First-principles data

Crystal  Space group  System  Functional  Remark  Result
Al3Zr  I4/mmm  Zr on Al's site paired with one Al vacancy, D023 structure  r2SCAN  this method missed its lab check on diffusion in compounds  effective formation energy (stoichiometric crystal at 300 °C) 3.09 eV
the Rh vacancy on Si-terminated MnP-type RhSi(011)  -  ideal cut, lowest-energy termination  RPBE  not checked against measurements  effective formation energy (against the bulk, stoichiometric crystal at 300 °C) 1.30 eV